Computed values

Within PBEsol, alpha-quartz SiO2 [P3221] (+2% uniaxial strain along [0001], other dimensions held) is found to have an energy relative to the unstrained cell of 1.115 meV/atom and a uniaxial stress, positive in tension of 1.798 GPa.